Calculations on AlSrGe (P6₃/mmc) with DFT-r2SCAN yield a ρ_calc of 4.07 g/cm³, a ΔE vs. competing phases of -5 meV/atom, a cohesion energy of 3.65 eV per atom and an electronic density of states at the Fermi level N(EF) of 0.44 per eV per atom.

With r2SCAN+rVV10, we obtain for Ba2OI2 (Ibam) a ρ_calc of 5.10 g/cm³, a ΔE vs. competing phases of -40 meV/atom and a cohesion energy of 4.55 eV per atom.

With DFT-PBEsol, we obtain for La₂CF (P-3m1) a ρ_calc of 6.00 g/cm³ and an electronic density of states at the Fermi level N(EF) of 0.47 per eV per atom.

With r2SCAN+rVV10, we obtain for SnHgLi₂ (Fm-3m) a ρ_calc of 7.58 g/cm³, a ΔE vs. competing phases of 16 meV/atom, a cohesion energy of 2.21 eV per atom and an electronic density of states at the Fermi level N(EF) of 0.30 per eV per atom.

Calculations on Sb₂Te₃ (P-3m1) with optB86b-vdW yield a ρ_calc of 6.23 g/cm³ and a ΔE vs. competing phases of 11 meV/atom. Experimentally, Sb2Te3 (R-3m) has a density of 6.44 g/cm³ (298 K).

With DFT-r2SCAN, we obtain for monoclinic TaTe₂ (C2/m) a ρ_calc of 8.68 g/cm³, a ΔE vs. competing phases of -41 meV/atom, a cohesion energy of 4.56 eV per atom and an electronic density of states at the Fermi level N(EF) of 0.37 per eV per atom. Experiment gives TaTe2 (C2/m) a density of 9.4 g/cm³.

With DFT-r2SCAN, we obtain for ReV₂LiO₉ (P4/n) a ρ_calc of 3.97 g/cm³ and a cohesion energy of 5.60 eV per atom.

Calculations on CaSrGe (Pnma) with r2SCAN+rVV10 yield a ρ_calc of 3.68 g/cm³, a ΔE vs. competing phases of -32 meV/atom and a cohesion energy of 3.48 eV per atom.

Calculations on KHgSnF6 (P1) with DFT-r2SCAN yield a ρ_calc of 4.79 g/cm³, a ΔE vs. competing phases of 57 meV/atom and a cohesion energy of 3.60 eV per atom.

Calculations on Li₆NBr₃ (Fm-3m) with r2SCAN+rVV10 yield a ρ_calc of 2.78 g/cm³, a ΔE vs. competing phases of 60 meV/atom and a cohesion energy of 3.08 eV per atom.

Calculations on AlScCO (P3m1) with DFT-r2SCAN yield a ρ_calc of 3.57 g/cm³.

With DFT-r2SCAN, we obtain for BaRa₃As₂ (P-3m1) a ρ_calc of 4.63 g/cm³ and a cohesion energy of 3.02 eV per atom.

Calculations on AlNaCs₂Cl₆ (Fm-3m) with DFT-PBEsol yield a ρ_calc of 3.30 g/cm³.

Calculations on Na₂GeS₂ (P2₁/m) with DFT-r2SCAN yield a ρ_calc of 2.48 g/cm³, a ΔE vs. competing phases of 47 meV/atom and a cohesion energy of 3.37 eV per atom.

With DFT-r2SCAN, we obtain for RbInH4 (I41/a) a ρ_calc of 3.04 g/cm³, a ΔE vs. competing phases of 33 meV/atom and a cohesion energy of 2.21 eV per atom.

With DFT-r2SCAN, we obtain for orthorhombic ZnSiN₂ a ρ_calc of 4.91 g/cm³, a ΔE vs. competing phases of -206 meV/atom and a cohesion energy of 4.90 eV per atom.

With DFT-PBEsol, we obtain for La2Mg (I4/mmm) a ρ_calc of 5.34 g/cm³ and an electronic density of states at the Fermi level N(EF) of 1.25 per eV per atom.

With DFT-r2SCAN, we obtain for Li2ZnSi3 (P3m1) a ρ_calc of 2.93 g/cm³, a ΔE vs. competing phases of 77 meV/atom, a cohesion energy of 3.24 eV per atom and an electronic density of states at the Fermi level N(EF) of 0.18 per eV per atom.

With r2SCAN+rVV10, we obtain for Ruddlesden–Popper SnCs₂I₂Cl₂ a ρ_calc of 4.06 g/cm³, a ΔE vs. competing phases of -8 meV/atom and a cohesion energy of 3.11 eV per atom.

Calculations on Pt3HgTl2 (P6/mmm) with r2SCAN+rVV10 yield a ρ_calc of 15.61 g/cm³, a cohesion energy of 4.09 eV per atom and an electronic density of states at the Fermi level N(EF) of 0.382 per eV per atom.

Calculations on TaPbSeS (P3m1) with DFT-r2SCAN yield a ρ_calc of 8.94 g/cm³, a ΔE vs. competing phases of 5 meV/atom, a cohesion energy of 4.95 eV per atom and an electronic density of states at the Fermi level N(EF) of 0.37 per eV per atom.

Calculations on Cd₂Pd₃Se₂ (R-3m) with r2SCAN+rVV10 yield a ρ_calc of 8.63 g/cm³, a ΔE vs. competing phases of 45 meV/atom, a cohesion energy of 3.50 eV per atom and an electronic density of states at the Fermi level N(EF) of 0.34 per eV per atom.

With r2SCAN+rVV10, we obtain for Os2Ge3 (Pbcn) a ρ_calc of 13.00 g/cm³, a ΔE vs. competing phases of -1 meV/atom and a cohesion energy of 5.94 eV per atom. Experimentally, Os2Ge3 (Pbcn) has a density of 12.82 g/cm³ (orthorhombic, Ru2Si3 type).

Calculations on La2Mg3P4 (P63/mmc) with DFT-r2SCAN yield a ρ_calc of 3.57 g/cm³ and a cohesion energy of 4.20 eV per atom.